[r2SCAN, with a whole hole] RbLiPbF6 in P-31c, element: F, hole: whole: first inflection point of the F K-edge with a full core hole = 683.5 eV, full-core-hole first-peak position in F 1s XAS = 683.9 eV, full-core-hole (FCH) F 1s photoabsorption cross section at the lowest-energy peak = 0.356 Mb, F K-edge XAS energy at maximum intensity, E_max (FCH) = 694.2 eV